Computed values

Calculations on a neutral sulfur monovacancy (V_S) in Sc3GeS2 (space group Immm, No. 71) (S-rich) with r2SCAN yield an E_f of 4.66 eV.

Calculations on a neutral tellurium monovacancy (V_Te) in RbBa2YTe4 (space group Cmmm, No. 65) (Te-rich) with r2SCAN+rVV10 yield an E_f of 4.29 eV.